Computed values

Zr2CoNiIn (Cmmm, no. 65) by LDA (remark: doubtful: it includes the strain energy of another functional's geometry) -> E_f -0.5 eV atom⁻¹
hexagonal Laves phase ZrAl2, substitutional Si impurity at the Al site (site 1 of 2), 1 in 24 by revTPSS -> DOS within ~0.4 eV of E_F 0.369 states/eV per atom